## MoNbS2Se2 (space group No. 187), with the lattice vectors of MoVS2Se2
rVV10+SOC results
calculated band gap Eg: 0.00 eV

## AlAs3In3Sb (space group No. 160)
vdW-DF2 results
remark: without LO-TO splitting
ω_max(Γ): 268 cm⁻¹

## AlN4Sc3 (space group No. 221), uniaxial strain ε = -0.75% along [001]
r2SCAN results
calculated Eg (direct): 0.771 eV

## Au2ZnSnSe3S (space group Cm)
PET-MAD-S 1.6 (machine-learned potential) results
E_f: -0.30 eV per atom

## ScNbO4 (space group C2/c)
PBEsol results
E_f: -3.13 eV per atom

## TiOsTe (space group F-43m)
GW (G0W0@r2SCAN) results
calculated Eg (direct): 0.747 eV

## Ag2BaS4Si (space group No. 121)
AM05 results
hole eff. mass (directional harmonic avg.): 0.508 m_0

## InFeB2O6 (space group R-3), +2% uniaxial strain along [11-20]
TASK results
remark: not the ground state
maximum local spin moment: 4.309 Bohr magnetons

## Br4KNa2Tl (space group No. 10)
HSE06 results
E_f: -1.59 eV per atom

## Al4NiPtRh2 (space group No. 166)
MACE-MPA-0 (machine-learned potential) results
remark: doubtful: the cell is unstable against strain in DFT
elastic modulus C44: 44.65 GPa
ν_VRH: 0.376
polycrystalline longitudinal sound velocity: 5.431 km s⁻¹
transverse sound velocity vt of the polycrystalline aggregate: 2.422 km s⁻¹
Debye temperature derived from elastic moduli: 341.7 K

## AlAsBSb (space group No. 160)
r2SCAN results
E_f: 0.29 eV per atom

## AuPd2Sn2 (space group No. 156), at 3 GPa
HSE06 results
average volume per atom: 18.9 Å^3/atom